{"formula": "Zr-Ni-Cu compound ZrNiCu₄", "sg": "F-43m", "xc": "r2SCAN", "G-modulus [GPa]": 64.5, "E-modulus [GPa]": 171, "negative ratio of transverse to axial strain": 0.33, "theoretical density [g/cm³]": 8.63, "bulk modulus of elasticity [GPa]": 165, "universal anisotropy": 0.01}
{"formula": "Sr₂Cu₆Sb₅ (strontium copper antimonide)", "sg": "I4/mmm", "case": "antimony-121 Mössbauer spectra", "xc": "r2SCAN", "average isomer shift relative to InSb [mm/s]": 1.10}
{"formula": "BF₃", "sg": "P2₁/c", "xc": "r2SCAN+rVV10", "energy above the convex hull [meV per atom]": 0.0, "atomization energy per atom [eV atom⁻¹]": 5.26, "theoretical density [g/cm³]": 2.25, "measured": "BF3 (phase not stated): density = 1.87 g/cm³ (143 K, solid, relative density)"}
{"formula": "Pd₂As₂O₇", "sg": "C2/m", "xc": "r2SCAN shifted to the HSE06 gap", "589 nm refractive index for polarization 28° off the c-axis": 1.87, "index of refraction at 53° to the a-axis for a wavelength of 589 nm": 2.26, "refractive index n_b at 589 nm": 2.27}
{"formula": "LaNi4P3", "sg": "P4/mmm", "xc": "r2SCAN", "mean Bader atomic volume of lanthanum [Å³]": 20.9, "mean Bader atomic volume of nickel [Å³]": 11.2, "mean Bader atomic volume of phosphorus [Å³]": 17.0}
{"formula": "Ca₂Pd₂P (calcium palladium phosphide)", "sg": "C2/c", "xc": "r2SCAN", "Im ε_inter at ħω = 0.5 eV": 31, "Im ε_inter at ħω = 0.75 eV": 24, "Im ε_inter at ħω = 1 eV": 21, "Im ε_inter at ħω = 1.25 eV": 20, "Im ε_inter at ħω = 1.5 eV": 19, "Im ε_inter at ħω = 2 eV": 14}
{"formula": "Ba₆PtS₅ (barium platinum sulfide)", "sg": "C2/m", "xc": "r2SCAN+rVV10", "G-modulus [GPa]": 25.6, "E-modulus [GPa]": 64.8, "negative ratio of transverse to axial strain": 0.26, "theoretical density [g/cm³]": 5.02, "bulk modulus of elasticity [GPa]": 45.9, "universal anisotropy": 1.0}
{"formula": "NbRh5Zn4", "sg": "P4/mmm", "xc": "r2SCAN", "N(E_F) [per eV per atom]": 0.55}